First-principles data

According to DFT (LDA), HfAl4C4 (hafnium aluminum carbide) in P-3m1 has a density of 5.44 g cm⁻³, a decomposition energy ΔE_d (compound minus competing phases) of 19 meV atom⁻¹ and a DOS at the Fermi level of 0.14 per eV per atom.

At the DFT-r2SCAN level, Pd7TlGe2 (palladium thallium germanide) in I4/mmm shows a density of 11.07 g cm⁻³, a decomposition energy ΔE_d (compound minus competing phases) of 12 meV atom⁻¹, a cohesion energy of 4.26 eV atom⁻¹ and a DOS at the Fermi level of 0.29 per eV per atom.

At the optB86b-vdW level, AlSiTe in R-3m shows a density of 3.72 g cm⁻³ and a decomposition energy ΔE_d (compound minus competing phases) of 3 meV atom⁻¹.

At the DFT-PBEsol level, Cr5Si3 (chromium silicide) in I4/mcm shows a density of 6.25 g cm⁻³, a decomposition energy ΔE_d (compound minus competing phases) of 58 meV atom⁻¹ and a DOS at the Fermi level of 0.85 per eV per atom. When it is measured, the density is 5.84 g/cm³ (tetragonal).